{"formula": "zinc-blende Si₀.₅Ge₀.₅", "case": "carbon interstitial (Cᵢ), an ordered alloy, charge +1, spin 1/2, about C2v symmetry, nucleus: Si with 4 Ge at 2.38 to 2.40 Å, 6.94 Å from the atom with the most spin, mean of 4 alike", "xc": "HSE06", "remark": "sensitive to the k-mesh; the isotropic part lacks core polarization", "²⁹Si A-tensor principal component of least magnitude [MHz]": -3.62, "middle principal silicon-29 HFC value by magnitude [MHz]": -3.77, "largest-magnitude principal component of A(²⁹Si) [MHz]": -4.22}
{"formula": "wurtzite GaN with 16.7% Mg and 8.33% Ta on the cation sublattice", "case": "0 GPa, Ga₃₆Mg₈Ta₄N₄₈ quasirandom supercell, single configuration, one polar domain", "xc": "HSE06", "remark": "the same calculation in r2SCAN+rVV10 missed its lab check", "d33 [pm/V]": 4.5, "d31 [pm/V]": -1.9, "d15 [pm/V]": -2.9, "thin-film piezoelectric coefficient d33,f along c, substrate-clamped [pm/V]": 3.26}
{"formula": "adsorbate-free Si(100) with buckled Si-Si dimers in a p(2×2) arrangement", "case": "O atom (in C5O5W; bonded to C, and to Si of the surface) of reacted W(CO)6 (split into C5O5W (on Si) and CO (on Si)), adsorbate coverage of 0.85 per nm²", "xc": "r2SCAN+rVV10", "remark": "other products may be lower", "length of the O–C bond [Å]": 1.20, "r(O_ads–Si_surf) [Å]": 1.90, "height h above the top non-H atom of the adsorbate-free slab [Å]": 1.2}
{"formula": "BPSG with an atomic ratio B:P:Si = 3:2:14 (modeled as Si₂₈B₆P₄O₇₅)", "case": "reaction P=O + H2O → P(OH)-OH of one molecule with one P=O bond, at one 1.46 Å bond picked for a low product, with the attacked P bonded to 4 O, and the double bond's O to 1 P", "xc": "transition-state theory on r2SCAN+rVV10", "remark": "not checked against measurements; the glass is a bond-switching model; other bonds change too; no tunnelling or back reaction", "lg r at 400 °C (reaction frequency r per bond in s⁻¹, gas uptake equilibrated at 1 bar)": -6.0, "lg r at 900 °C (reaction frequency r per bond in s⁻¹, gas uptake equilibrated at 1 bar)": -1.4}
{"formula": "initially clean rutile TiO₂(110) with 7.8 adsorbed HCl molecules per nm²", "case": "reaction HCl(g) → HCl(surface, split or whole), in-plane supercell area: 1.15 nm2", "xc": "r2SCAN+rVV10", "remark": "not checked against measurements; a rebuilt layer, which a real surface needn't reach; sensitive to the slab's thickness", "average reaction energy from zero to this coverage [eV]": -0.91, "mean reaction energy between 5.2 nm⁻² and this coverage [eV]": -0.32}
{"formula": "a-Al₂O₃ (F coverage: 7.2 nm⁻²)", "case": "RuO4 adsorbed, cell footprint 1.11 nm², gas pressure set to 10 Pa", "xc": "transition-state theory on rev-vdW-DF2//r2SCAN+rVV10", "remark": "not checked against measurements; one patch of a glass that a learned potential made; the slab has a lower form", "log10(equilibrium coverage) of the molecularly adsorbed species at 250 °C, as a fraction of sites and with reactions neglected": -5.6}
{"formula": "single gas-phase pair of neutral Mn and Rb atoms", "case": "lowest-energy electronic state found", "xc": "scalar-relativistic r2SCAN", "energy of the next electron configuration found above the lowest at 2 Å separation [eV]": 0.46, "energy of the next electron configuration found above the lowest at 2.2 Å separation [eV]": 0.49, "energy of the next electron configuration found above the lowest at 2.4 Å separation [eV]": 0.38, "energy of the next electron configuration found above the lowest at 2.6 Å separation [eV]": 0.30, "energy of the next electron configuration found above the lowest at 2.8 Å separation [eV]": 0.20, "energy of the next electron configuration found above the lowest at 3 Å separation [eV]": 0.07}
{"formula": "F on O's site in amorphous In-Ga-Zn oxide (In:Ga:Zn = 3:2:1)", "case": "at an O site originally bonded to Ga at 1.98 Å, Ga at 2.11 Å, In at 2.12 Å, In at 2.19 Å, Fermi level at the conduction band minimum, against ½F2 and ½O2", "xc": "HSE06", "remark": "a learned potential made the glass; not checked against measurements; one site in one model", "E_form, charge state +1 [eV]": -0.88}